When cubic SnHg3S4 (space group P-43m) (+2% biaxial strain in the (001) plane, other dimensions held) is calculated with r2SCAN+SOC, the strain-induced change in total energy is 7.251 meV/atom and the average in-plane stress (σxx + σyy)/2 (tensile > 0) is 2.020 GPa.
When Sc2P2Se3Te3 (space group Pm) (at 4 GPa) is calculated with r²SCAN, the lattice constant a is 6.791 Å, the cell length b is 3.817 Å, the c-axis lattice parameter is 9.457 Å, the mass density is 5.465 g cm⁻³, the ⟨dNN⟩ is 2.636 Å and the average distance from the P site to its 6 nearest neighbors is 2.743 Å.
We ran GGA-PBEsol on trigonal Zr2CuAsP (space group P3m1) (at 7.5 GPa) and found that its electronic density of states near the Fermi level (within about 0.2 eV) is 0.487 states/eV per atom.
When trigonal CrTiNbN3 (space group P3m1) is calculated with SevenNet-0 (machine-learned potential), the bulk modulus B is 165 GPa.
When tetragonal SnGeSe4 (space group P-42c) is calculated with r²SCAN, the formation energy is -0.34 eV/atom.
When tetragonal MnPt7Si2 (space group I4/mmm) (-3% uniaxial strain along [001], other dimensions held) is calculated with GGA-PBEsol, the electronic density of states near the Fermi level (within about 0.2 eV) is 0.426 states/eV per atom, the spin polarization near EF is 11.40 %, the largest local spin magnetic moment μ_spin is 3.692 μB, the strain-induced change in total energy is 15.04 meV/atom and the applied uniaxial stress (σ > 0 for tension) is -10.88 GPa.
When orthorhombic Ta3HfO8 (space group Cmmm) is calculated with r²SCAN, the volume is 10.4 A^3/atom.
We ran r²SCAN on orthorhombic Ti5TaCo6 (space group Cmmm) (remark: doubtful: two programs disagree under PBEsol) and found that its total magnetic moment per atom is 0.53 μB/atom.